Simulation summary

compound & case & method & average nearest-neighbor distance ⟨d$_{NN}$⟩ [Å] & shortest Si nearest-neighbour distance [Å] & longest Si–X distance (X = first-shell neighbor) [Å] \\
\hline
ilmenite-type magnesium metasilicate & applied [11$\bar{2}$0]–[0001] shear of +4.5% & HSE & 1.800 & 1.759 & 1.845 \\